DFT results

crystal  symmetry  case  theory  result  experimental value
beta-Ga<sub>2</sub>O<sub>3</sub>(110)  No. 12  thickness t = 9.0 Å  HSE06@PBE  calculated energy gap 3.44 eV  bulk Ga2O3 (β, C2/m): band gap = 4.8 eV (298 K)
Sb4S3SeTe2  -  Sn substituting for Sb (site 3 of 4) in a sheet, 1 in 16  PW91  calculated widest band gap in the vicinity of the Fermi level 0.472 eV; calculated E<sub>gap</sub> (HOMO-LUMO) 0.000 eV  -